DFT results

compound	symmetry	system	theory	average distance from each atom to its closest neighbor [Å]	average Ru-site bond length (8 nearest neighbors) [Å]
MoRu2Al	Fm-3m	on the lattice of MoCo2Al	LDA	2.493	2.493